Calculated properties

| Formula | Method | Crystallographic density Dx [g/cc] | ⟨dNN⟩ [Å] | Lattice parameter a [Å] | Lattice parameter c [Å] | Average distance from the O site to its 6 nearest neighbors [Å] | experiment |
|---|---|---|---|---|---|---|---|
| NiAs-type MgO | DFT-r2SCAN | 3.552 | 2.114 | 2.923 | 5.092 | 2.114 | MgO (periclase, Fm-3m): density = 3.57 g/cm³ (ceramic, 298 K) |